Calculated properties

Compound  Symmetry  Functional  Remark  Result  observed
Ag1 Ge1 Sr1  P63/mmc, #194  PBE  -  theoretical bandgap 0.0 eV  -
isolated Sb atom in bulk Cu subjected to −1.5 GPa at 360 °C  -  PBEsol  positive pressure is hydrostatic tension  solute–vacancy binding energy 0.483 eV; jump attempt frequency 3.22 THz  -
Cs1 O2 Sb1  C2/c, #15  r²SCAN+rVV10  -  hole self-trapping energy 0.37 eV; depth of the hole polaron level 1.04 eV  -
(010) As4 Ba5 Pd4 surface  Immm, #71  RPBE  -  DFT-RPBE adsorption energy E_ads of N 0.94 eV  -
GaAs:Be (10% GaP, [Be] = 10^15.4 cm⁻³, growth temperature 800 °C, anion share 0.55)  -  Ours   (r²SCAN)  -  common logarithm of the number of holes per cubic centimeter 15.40; solute supersaturation Δμ -1.71 eV  -
Gd1 Pd1 Sb2  P4/nmm, #129  r2SCAN  -  atomic volume 24 Å^3/atom  -
Cs1 Na1 O4 W1  I-4, #82  r2SCAN  -  formation energy per atom -2.3 eV/atom  -
HfN/HfO2/SiO2 (t_HfO2 = 2.1 nm, t_SiO2 = 0.5 nm, O plane with 3 N, contact plane with 4 W)  -  PBEsol  -  W_sep 7.30 J/m^2  -
hexagonal Y2O2S  P-3m1  r2SCAN  -  G 71 GPa; Young's modulus 179 GPa  -
Cl1 Nb1 O2  P21/m, #11  r²SCAN+D4  -  formation energy per atom -2.5 eV/atom  -
B2 N1 P1  P3m1, #156  HSE06  -  theoretical bandgap 1.2 eV  -
Au1 Rh1 Zn2  I4/mmm, #139  r2SCAN  -  atomic volume 14 Å^3/atom  -
GaIn3As3P at −2% strain  -  VASP (HSE06, coarse mesh)  -  log10 of the direct hole Auger coefficient C_p -28.40 cm⁶/s; min(ΔE_ΓX, ΔE_ΓL) 0.419 eV  -
SnTeO5  P21/c  r²SCAN+rVV10  -  formation energy per atom -1.4 eV/atom  -
AmO  P63mc  r2SCAN  -  ρ 10.77 g/cm³; energy of cohesion 5.39 eV/atom; density of states at the Fermi level 0.224 per eV per atom  AmO (fcc, Fm-3m): density = 13.397 g/cm³
Ca4 Li2 O5  P-3m1, #164  r2SCAN  -  formation energy per atom -2.9 eV/atom  -
Cs2 I4 Pt1  P4/mmm, #123  r²SCAN+rVV10  -  magnetization M 0.0 Bohr magnetons per atom  -
Be1 Ca1 F4  I41/amd, #141  r²SCAN, with faces that a learned potential relaxed and DFT didn't  -  nanoparticle formation energy ΔE_f at a size of 5 nm, using slab models relaxed only with a machine-learned interatomic potential -3.841 eV/atom  -
Ba1 Ca1 H6 Li2  Fm-3m, #225  HSE06  -  theoretical E_g^dir 2.82 eV  -
Ca1 Pd7 Sb1  P4/mmm, #123  r2SCAN  -  ρ 9.69 g/cm³; E_hull (compound itself excluded from the hull) 51 meV per atom; energy of cohesion 4.11 eV/atom; density of states at the Fermi level 0.40 per eV per atom  -
EuSn2P2  P-3m1  r2SCAN  -  ρ 5.52 g/cm³; E_hull (compound itself excluded from the hull) 21 meV per atom; energy of cohesion 3.69 eV/atom; density of states at the Fermi level 0.08 per eV per atom  -
Cl2 Ge1 Y2  R-3m, #166  HSE06  -  theoretical bandgap 0.5 eV  -
Li5 O4 Sc1  P2/m, #10  r2SCAN  -  ρ 2.73 g/cm³; E_hull (compound itself excluded from the hull) 27 meV per atom; energy of cohesion 4.79 eV/atom  -
Ac1 Li1 Te2  Fm-3m, #225  r²SCAN+rVV10  -  ρ 6.60 g/cm³; E_hull (compound itself excluded from the hull) 205 meV per atom; energy of cohesion 4.05 eV/atom  -